{"formula": "NaF3", "sg": "R-3m", "xc": "PET-MAD-S 1.6 (machine-learned potential)", "average volume per atom [Å³/atom]": 11.8}
{"formula": "Ga6PAs4Sb", "sg": "Pmm2", "xc": "OFR2", "average volume per atom [Å³/atom]": 22.9}
{"formula": "Ru4Al3Ge", "sg": "Pmmm", "xc": "HISS+SOC", "average volume per atom [Å³/atom]": 13.0}
{"formula": "PbBiVO5", "sg": "P-1", "xc": "DFT-r2SCAN", "average volume per atom [Å³/atom]": 16.1}